{"formula": "InGa2PBi2", "sg": "No. 156", "xc": "DFT (PBEsol)", "volume [Å³/atom]": 29.5}
{"formula": "Ta3Sc2Zn", "sg": "No. 123", "xc": "DFT (r2SCAN)", "density [g/cm³]": 10.33, "mean distance to the nearest neighbour [Å]": 2.836, "lattice constant a [Å]": 2.864, "lattice constant c [Å]": 13.68, "mean distance from the Ta site to its 12 nearest neighbours [Å]": 2.990}
{"formula": "Cs2Pb2I2Cl3Br", "sg": "No. 38", "case": "[100], [001] shear strain component = +1.8%", "xc": "SG4", "theoretical smallest direct gap [eV]": 1.606}
{"formula": "MoRhAl", "sg": "No. 107", "xc": "hybrid DFT (HSE06)", "theoretical band gap [eV]": 0.00}
{"formula": "Ca2LaNi", "sg": "No. 99", "xc": "hybrid DFT (HSE06)", "remark": "doubtful: it includes the strain energy of another functional's geometry", "energy of formation [eV/atom]": -0.05}
{"formula": "Zr6CB5", "sg": "No. 123", "xc": "r2SCAN+rVV10", "density of states within about 0.4 eV of the Fermi level [states/eV per atom]": 0.521}
{"formula": "ScTiP", "sg": "No. 129", "xc": "MS-PBEl", "theoretical band gap [eV]": 0.00}
{"formula": "Sc3Rh2", "sg": "P-3m1", "xc": "DFT (r2SCAN)", "volume [Å³/atom]": 19.5}
{"formula": "BaHBrCl", "sg": "No. 6", "case": "at p = 2 GPa", "xc": "hybrid DFT (HSE06)", "theoretical band gap [eV]": 6.39}
{"formula": "MgCd3Se2Te2", "sg": "Cmm2", "xc": "DFT (LDA)", "hole mass (harmonic mean over directions) [m_e]": 0.201}
{"formula": "hexagonal magnesium boron nitride", "case": "(0001) plane strained biaxially by -3%, remaining dimensions unchanged", "xc": "DFT (PBEsol)", "theoretical band gap [eV]": 1.55}
{"formula": "tin(II) sulfide (SnS)", "sg": "No. 62", "case": "+2.4% [001] uniaxial strain, lateral dimensions fixed", "xc": "MS0", "theoretical band gap [eV]": 1.13, "experiment": "unstrained SnS (orthorhombic, Pnma): band gap = 1.08 eV (single crystal, 300 K, indirect, optical absorption)"}
{"formula": "TaV2S5Se", "sg": "No. 156", "xc": "r2SCAN+D3(BJ)", "remark": "doubtful; without LO-TO splitting", "top optical phonon [cm-1]": 425}
{"formula": "Ag2CoSnS4", "sg": "I-42m", "case": "-0.8% biaxial strain in the (100) plane", "xc": "HISS", "theoretical band gap [eV]": 2.19}
{"formula": "Ba2CoAgC", "sg": "No. 123", "xc": "DFT (LDA)", "density of states within about 0.4 eV of the Fermi level [states/eV per atom]": 0.700}
{"formula": "Y2AgAuTe", "sg": "No. 38", "xc": "MACE-MPA-0 (machine-learned potential)", "highest zone-centre vibration of the computed cell [cm⁻¹]": 188.9, "energy of mixing from Y2Ag2Te and Y2Au2Te in the P-6m2 structure [meV/atom]": -14.09}